hexafluorobutadiene adsorbed on bare Si(100), with buckled dimers (p(2×2)), 0.85 intact molecules per nm² | r2SCAN+rVV10 | vacuum level shift upon adsorption 0.77 eV